First-principles data

* Sn₈IrZn₃ (Pm3̄m, no. 221): DFT-r2SCAN near-Fermi-level density of states (DOS, window half-width ≈ 0.4 eV) 0.488 states/eV per atom